Relaxed structures from a DFT study of Me-amd adsorbed on Ru(10-15) precovered with 23.6 B per nm²

They can include metastable forms and reference structures, such as a clean host or a free molecule. Learned potentials proposed many of the starting structures, and made any amorphous part.

A slab (B40C4H9N2Ru100), relaxed in rev-vdW-DF2 with the first 50 atoms held:
155
Lattice="14.2115 0 0 -6.4626 11.9131 0 0 0 27.5" pbc="T T F"
Ru 7.378 0.919 6
Ru 6.086 3.301 6
Ru 4.793 5.684 6
Ru 3.501 8.067 6
Ru 2.208 10.449 6
Ru 0.273 0.148 6.134
Ru -1.02 2.53 6.134
Ru -2.312 4.913 6.134
Ru -3.605 7.296 6.134
Ru -4.897 9.678 6.134
Ru 4.793 1.058 6.803
Ru 3.501 3.441 6.803
Ru 2.208 5.824 6.803
Ru 0.916 8.206 6.803
Ru -0.377 10.589 6.803
Ru 11.899 0.287 6.937
Ru 10.607 2.67 6.937
Ru 9.314 5.053 6.937
Ru 8.022 7.435 6.937
Ru 6.729 9.818 6.937
Ru 2.208 1.198 7.607
Ru 0.916 3.581 7.607
Ru -0.377 5.963 7.607
Ru -1.669 8.346 7.607
Ru -2.962 10.729 7.607
Ru 9.314 0.427 7.741
Ru 8.022 2.81 7.741
Ru 6.729 5.192 7.741
Ru 5.437 7.575 7.741
Ru 4.144 9.957 7.741
Ru -0.377 1.338 8.41
Ru -1.669 3.72 8.41
Ru -2.962 6.103 8.41
Ru -4.254 8.485 8.41
Ru -5.547 10.868 8.41
Ru 6.729 0.567 8.544
Ru 5.437 2.949 8.544
Ru 4.144 5.332 8.544
Ru 2.852 7.714 8.544
Ru 1.559 10.097 8.544
Ru 11.25 1.477 9.214
Ru 9.957 3.86 9.214
Ru 8.665 6.242 9.214
Ru 7.372 8.625 9.214
Ru 6.08 11.008 9.214
Ru 4.144 0.706 9.348
Ru 2.852 3.089 9.348
Ru 1.559 5.471 9.348
Ru 0.267 7.854 9.348
Ru -1.026 10.237 9.348
Ru 8.682 1.609 9.941
Ru 7.38 3.99 9.996
Ru 6.054 6.363 10.004
Ru 4.746 8.761 10.013
Ru 3.447 11.136 9.996
Ru 1.551 0.841 10.106
Ru 0.284 3.205 10.099
Ru -1.063 5.648 10.122
Ru -3.606 10.384 10.103
Ru -2.309 7.97 10.155
Ru 6.037 1.745 10.835
Ru 4.838 4.186 10.819
Ru 2.202 8.903 10.771
Ru 0.881 11.272 10.764
Ru 3.485 6.541 10.885
Ru 7.996 10.484 10.943
Ru 13.167 1.001 10.995
Ru 11.833 3.341 10.964
Ru 10.587 5.713 11.021
Ru 9.263 8.096 10.96
Ru 3.459 1.849 11.623
Ru 2.132 4.291 11.608
Ru 0.869 6.628 11.603
Ru 6.683 8.271 11.619
Ru -1.668 11.397 11.633
Ru 10.638 1.181 11.715
Ru 9.351 3.431 11.749
Ru 8.023 5.875 11.695
Ru -0.382 9.07 11.705
Ru 5.404 10.682 11.679
B 7.923 1.406 11.847
Ru -0.438 4.379 12.313
Ru 0.945 2.038 12.417
Ru -3.072 9.164 12.369
Ru -4.239 11.558 12.426
Ru 6.83 3.558 12.625
B 3.939 4.954 12.635
B 6.91 0.146 12.72
B 4.725 3.244 12.704
Ru -1.622 6.781 12.684
B 2.284 7.93 12.677
Ru 5.678 6.129 12.942
Ru 4.328 8.642 12.938
Ru 2.053 10.423 13.08
Ru 7.412 11.626 13.212
B 11.839 0.16 13.312
Ru 8.443 9.231 13.313
B 3.802 11.498 13.27
B 6.297 9.792 13.364
Ru 12.664 2.115 13.547
Ru 11.211 4.414 13.528
B 9.03 4.803 13.471
Ru 9.754 6.881 13.508
B 7.633 7.264 13.532
Ru 5.214 1.388 13.642
Ru 8.761 1.246 13.739
B -1.304 8.734 13.683
B -2.476 11.357 13.745
B 3.082 1.094 13.809
B 1.231 4.403 13.76
Ru 2.605 6.054 13.838
B 6.234 8.159 13.769
B 0.266 5.891 13.933
B 10.644 2.353 14.05
Ru 3.045 3.33 14.004
B 7.586 5.613 13.961
Ru 0.653 7.989 14.027
Ru -0.471 10.62 14.087
B 9.312 3.326 14.235
B 4.521 4.83 14.404
B -2.706 7.931 14.389
B 2.736 8.328 14.396
B 0.246 1.275 14.455
B 6.982 2.545 14.526
B -0.448 4.131 14.474
B 6.193 4.614 14.53
B -4.08 8.867 14.468
B -4.192 10.522 14.53
B 1.53 0.079 14.569
B 10.834 0.666 14.623
B 0.721 2.941 14.648
B -1.323 5.507 14.633
B -2.756 6.233 14.611
B -2.554 9.713 14.553
B 3.599 9.807 14.565
B 7.806 4.074 14.659
B 6.873 0.834 14.775
B 1.843 1.725 14.856
B 1.463 11.448 14.983
B 1.748 9.545 15.074
N 10.751 0.023 15.93
C 3.738 10.613 15.975
N 2.098 10.64 16.124
H 5.371 9.584 16.88
H 11.489 1.677 16.969
C 10.781 0.852 17.131
H 3.814 8.746 17.075
C 4.299 9.732 17.081
H 0.391 10.608 17.338
H 9.794 1.299 17.357
C 1.48 10.69 17.462
H 11.119 0.282 18.007
H 1.717 11.642 17.954
H 1.833 9.852 18.077
H 4.195 10.167 18.085

A slab (B40C4H9N2Ru100), relaxed in rev-vdW-DF2 with the first 50 atoms held:
155
Lattice="14.2115 0 0 -6.4626 11.9131 0 0 0 27.5" pbc="T T F"
Ru 7.378 0.919 6
Ru 6.086 3.301 6
Ru 4.793 5.684 6
Ru 3.501 8.067 6
Ru 2.208 10.449 6
Ru 0.273 0.148 6.134
Ru -1.02 2.53 6.134
Ru -2.312 4.913 6.134
Ru -3.605 7.296 6.134
Ru -4.897 9.678 6.134
Ru 4.793 1.058 6.803
Ru 3.501 3.441 6.803
Ru 2.208 5.824 6.803
Ru 0.916 8.206 6.803
Ru -0.377 10.589 6.803
Ru 11.899 0.287 6.937
Ru 10.607 2.67 6.937
Ru 9.314 5.053 6.937
Ru 8.022 7.435 6.937
Ru 6.729 9.818 6.937
Ru 2.208 1.198 7.607
Ru 0.916 3.581 7.607
Ru -0.377 5.963 7.607
Ru -1.669 8.346 7.607
Ru -2.962 10.729 7.607
Ru 9.314 0.427 7.741
Ru 8.022 2.81 7.741
Ru 6.729 5.192 7.741
Ru 5.437 7.575 7.741
Ru 4.144 9.957 7.741
Ru -0.377 1.338 8.41
Ru -1.669 3.72 8.41
Ru -2.962 6.103 8.41
Ru -4.254 8.485 8.41
Ru -5.547 10.868 8.41
Ru 6.729 0.567 8.544
Ru 5.437 2.949 8.544
Ru 4.144 5.332 8.544
Ru 2.852 7.714 8.544
Ru 1.559 10.097 8.544
Ru 11.25 1.477 9.214
Ru 9.957 3.86 9.214
Ru 8.665 6.242 9.214
Ru 7.372 8.625 9.214
Ru 6.08 11.008 9.214
Ru 4.144 0.706 9.348
Ru 2.852 3.089 9.348
Ru 1.559 5.471 9.348
Ru 0.267 7.854 9.348
Ru -1.026 10.237 9.348
Ru 8.651 1.621 9.94
Ru 7.346 3.98 9.978
Ru 6.033 6.363 9.96
Ru 4.737 8.776 10.024
Ru 3.486 11.138 9.989
Ru 1.561 0.845 10.111
Ru 0.29 3.201 10.096
Ru -1.074 5.629 10.106
Ru -2.352 7.959 10.14
Ru -3.587 10.376 10.115
Ru 0.915 11.272 10.734
Ru 4.848 4.176 10.822
Ru 2.213 8.913 10.836
Ru 3.502 6.531 10.907
Ru 8.003 10.481 10.933
Ru 13.177 1.012 10.97
Ru 6.12 1.763 10.962
Ru 11.815 3.348 10.962
Ru 10.519 5.697 11.02
Ru 9.212 8.09 10.98
Ru 2.181 4.287 11.609
Ru 0.833 6.589 11.578
Ru 6.608 8.241 11.621
Ru -1.642 11.372 11.649
Ru 10.574 1.159 11.688
Ru 3.521 1.842 11.656
Ru 9.287 3.433 11.713
Ru 7.927 5.885 11.656
Ru -0.438 8.965 11.713
Ru 5.403 10.7 11.72
B 8.08 1.101 11.896
Ru -0.448 4.354 12.302
Ru 0.964 2.049 12.408
Ru -3.113 9.141 12.393
Ru -4.22 11.557 12.426
Ru -1.664 6.734 12.561
B 2.266 7.79 12.645
B 0.789 10.456 12.636
Ru 2.847 11 12.574
B 4.958 3.147 12.679
B 4.043 4.855 12.666
Ru 4.185 8.676 12.94
Ru 7.468 11.708 13.137
Ru 5.68 6.241 13.224
B 8.999 4.859 13.312
Ru 8.37 9.288 13.308
Ru 11.118 4.441 13.435
Ru 12.647 2.079 13.489
Ru 6.993 3.746 13.526
Ru 9.664 6.87 13.503
B 7.578 7.38 13.522
B 10.577 2.378 13.592
Ru 5.25 1.274 13.71
B 1.28 4.285 13.705
B -2.496 11.249 13.722
B 10.69 0.602 13.829
B 3.138 1.071 13.809
Ru 2.604 5.999 13.834
B 6.236 8.374 13.76
B -1.462 8.541 13.774
B 6.045 10.047 13.776
Ru 8.664 1.343 13.89
B 7.653 5.745 13.866
Ru 3.139 3.282 14.003
B 0.318 5.719 14.005
Ru 0.527 7.796 13.974
B 9.264 3.379 14.127
B 5.678 11.694 14.089
Ru -0.514 10.446 14.191
B 4.403 10.682 14.277
B 1.563 11.028 14.291
B 0.3 1.308 14.416
B 4.451 4.894 14.433
B 2.571 8.206 14.378
B -0.368 4.025 14.462
B -1.321 5.368 14.504
B -4.207 8.836 14.479
B -4.227 10.495 14.519
B 1.556 0.063 14.552
B -2.694 6.238 14.579
B -2.882 7.866 14.597
B -2.655 9.605 14.576
B 3.016 9.896 14.587
B 6.904 0.378 14.65
B 0.851 2.912 14.716
B 1.909 1.675 14.885
B 6.806 2.054 14.902
B 1.444 9.41 14.928
B 6.077 4.969 15.002
B 8.022 3.108 15.313
N 6.489 5.317 16.388
H 4.721 6.429 16.496
N 8.275 3.808 16.62
H 9.752 2.368 16.919
H 6.176 7.372 16.882
C 5.689 6.391 17.008
C 7.584 4.861 17.054
H 10.325 4.035 17.155
C 9.48 3.349 17.328
H 5.517 6.193 18.074
H 7.855 6.659 18.194
C 8.023 5.581 18.296
H 9.292 3.237 18.403
H 9.086 5.423 18.491
H 7.459 5.237 19.178

A slab (B40Ru100), relaxed in rev-vdW-DF2 with the first 50 atoms held:
140
Lattice="14.2115 0 0 -6.4626 11.9131 0 0 0 27.5" pbc="T T F"
Ru 7.378 0.919 6
Ru 6.086 3.301 6
Ru 4.793 5.684 6
Ru 3.501 8.067 6
Ru 2.208 10.449 6
Ru 0.273 0.148 6.134
Ru -1.02 2.53 6.134
Ru -2.312 4.913 6.134
Ru -3.605 7.296 6.134
Ru -4.897 9.678 6.134
Ru 4.793 1.058 6.803
Ru 3.501 3.441 6.803
Ru 2.208 5.824 6.803
Ru 0.916 8.206 6.803
Ru -0.377 10.589 6.803
Ru 11.899 0.287 6.937
Ru 10.607 2.67 6.937
Ru 9.314 5.053 6.937
Ru 8.022 7.435 6.937
Ru 6.729 9.818 6.937
Ru 2.208 1.198 7.607
Ru 0.916 3.581 7.607
Ru -0.377 5.963 7.607
Ru -1.669 8.346 7.607
Ru -2.962 10.729 7.607
Ru 9.314 0.427 7.741
Ru 8.022 2.81 7.741
Ru 6.729 5.192 7.741
Ru 5.437 7.575 7.741
Ru 4.144 9.957 7.741
Ru -0.377 1.338 8.41
Ru -1.669 3.72 8.41
Ru -2.962 6.103 8.41
Ru -4.254 8.485 8.41
Ru -5.547 10.868 8.41
Ru 6.729 0.567 8.544
Ru 5.437 2.949 8.544
Ru 4.144 5.332 8.544
Ru 2.852 7.714 8.544
Ru 1.559 10.097 8.544
Ru 11.25 1.477 9.214
Ru 9.957 3.86 9.214
Ru 8.665 6.242 9.214
Ru 7.372 8.625 9.214
Ru 6.08 11.008 9.214
Ru 4.144 0.706 9.348
Ru 2.852 3.089 9.348
Ru 1.559 5.471 9.348
Ru 0.267 7.854 9.348
Ru -1.026 10.237 9.348
Ru 8.667 1.623 9.952
Ru 7.383 3.979 9.988
Ru 6.044 6.351 9.979
Ru 4.745 8.769 10.024
Ru 3.487 11.143 10.007
Ru 1.549 0.834 10.099
Ru 0.293 3.203 10.094
Ru -1.065 5.644 10.107
Ru -2.336 7.969 10.138
Ru -3.594 10.379 10.107
Ru 0.92 11.309 10.738
Ru 6.042 1.709 10.839
Ru 4.833 4.193 10.83
Ru 2.226 8.917 10.837
Ru 11.854 3.35 10.947
Ru 3.495 6.537 10.886
Ru 8.004 10.46 10.932
Ru 13.173 0.999 10.97
Ru 10.56 5.717 11.015
Ru 9.216 8.085 10.984
Ru 3.47 1.829 11.625
Ru 2.163 4.297 11.611
Ru 0.849 6.608 11.597
Ru 6.612 8.206 11.629
Ru -1.652 11.382 11.645
Ru 10.629 1.159 11.683
Ru 7.985 5.859 11.701
Ru -0.407 9.014 11.719
Ru 5.405 10.684 11.714
Ru 9.37 3.444 11.754
B 7.93 1.513 11.906
Ru -0.421 4.377 12.294
Ru 0.953 2.034 12.396
Ru -3.117 9.156 12.373
Ru -4.233 11.548 12.424
Ru 6.829 3.489 12.603
Ru -1.643 6.777 12.576
Ru 2.841 11.044 12.603
B 4.727 3.199 12.699
B 3.948 4.923 12.673
B 2.257 7.82 12.67
B 0.759 10.591 12.664
Ru 4.187 8.694 12.984
Ru 5.668 6.127 13.143
Ru 7.472 11.677 13.128
Ru 8.336 9.227 13.329
Ru 12.654 2.044 13.444
B 9.074 4.834 13.45
Ru 11.255 4.463 13.458
Ru 9.695 6.884 13.501
B 7.574 7.251 13.556
Ru 5.156 1.32 13.677
B 10.642 2.372 13.717
B 1.244 4.333 13.736
B 6.233 8.296 13.747
B -1.429 8.667 13.724
B -2.504 11.312 13.729
B 10.68 0.587 13.805
B 3.054 1.078 13.831
Ru 8.659 1.486 13.827
B 6.047 10.004 13.761
Ru 2.594 6.033 13.885
Ru 3.059 3.297 14.023
B 7.562 5.532 13.96
B 0.311 5.785 13.991
Ru 0.522 7.871 14.005
B 5.69 11.681 14.072
Ru -0.501 10.582 14.227
B 9.513 3.436 14.283
B 4.418 10.69 14.296
B 1.539 11.249 14.314
B 0.252 1.299 14.414
B -0.471 4.073 14.439
B 4.551 4.723 14.434
B 2.532 8.317 14.377
B -2.828 7.929 14.489
B -4.199 8.858 14.472
B -2.667 9.667 14.547
B -4.282 10.508 14.532
B 1.534 0.09 14.553
B 6.877 0.71 14.621
B 6.755 2.542 14.559
B 7.901 3.916 14.564
B 6.265 4.399 14.593
B -1.287 5.497 14.61
B -2.699 6.278 14.577
B 3.001 9.994 14.613
B 0.734 2.926 14.686
B 1.836 1.711 14.9
B 1.411 9.575 14.895
